Simulation summary

* trigonal HfSn2Te6 (P-3m1, no. 164): rev-vdW-DF2 density of electronic states g(E) within roughly 0.2 eV on either side of the Fermi level 0.469 states/eV per atom